{"formula": "Hf0.5Zr0.5O2:(La,P) in the polar Pca2₁ phase, on 6.25% and 6.25% of cation sites respectively", "case": "stress-free, one quasi-random Hf14Zr14La2P2O64 cell, single domain, axis 1 the long one and 3 along the polarization as counted from fluorite", "xc": "HSE06", "remark": "not checked against measurements; the polar phase is strongly distorted; a more distorted form of the stress-free polar phase is lower; uncertain, as one strain is very soft", "piezoelectric coefficient d31 [pm/V]": 120.3, "piezoelectric coefficient d32 [pm/V]": -128.7, "piezoelectric coefficient d15 [pm/V]": -9.4, "piezoelectric coefficient d24 [pm/V]": 10.7}